Calculated properties

formula; symmetry; case; functional; remark; highest-frequency Γ mode without LO–TO splitting [cm⁻¹]
cubic RhSrKH6; F-43m, no. 216; (110)-plane biaxial strain: +2%; r²SCAN+D3(BJ)-ATM; without LO-TO splitting; 1899
tetragonal AuPtCa2; P4/mmm, no. 123; -; DFT (PBEsol); without LO-TO splitting; 246
ScCuSi; P63/mmc; +0.8% biaxial strain in the (0001) plane; PET-MAD-S 1.6 (machine-learned potential); without LO-TO splitting; 353
monoclinic V2Zr2CN; P2/m, no. 10; -; DFT (PBEsol); without LO-TO splitting; 664
monoclinic TaVGe4; C2/m, no. 12; -; PET-OMAD-S (machine-learned potential); without LO-TO splitting; 250
KCaAt3; P63/mmc; -; r²SCAN+D3(BJ)-ATM; without LO-TO splitting; 234
Zn2Hg2SeTe3; P3m1; -2.4% biaxial strain in the (10-10) plane, other dimensions held; Stillinger-Weber (force field); without LO-TO splitting; 285
triclinic Hg2Mg4Te3S3; P1, no. 1; -; r2SCAN meta-GGA; without LO-TO splitting; 354
cubic Ag3Pt; Pm-3m, no. 221; (111)-plane biaxial strain: +2%; PET-OMAD-S (machine-learned potential); without LO-TO splitting; 181
Mg3Zn3S2Te3Se; Cm; +1% uniaxial strain along [010]; r2SCAN meta-GGA; without LO-TO splitting; 327
trigonal GaTlAg2O4; P-3m1, no. 164; -; HSE06 hybrid DFT; without LO-TO splitting; 655
orthorhombic Pd2Ta; Cmcm, no. 63; (001)-plane biaxial strain: +1.6%; HISS+SOC; "doubtful; without LO-TO splitting"; 221
tetragonal BaSr2BN3; P4/mmm, no. 123; -; DFT (PBEsol); without LO-TO splitting; 1651
trigonal MoTi5C3N3; P3m1, no. 156; -; PET-MAD-S 1.6 (machine-learned potential); without LO-TO splitting; 660
hexagonal Co5Cu; P-62m, no. 189; -; DFT (PBEsol); without LO-TO splitting; 300
trigonal RuPbTeO6; P312, no. 149; at 5 gigapascals; vdW-DF2; without LO-TO splitting; 609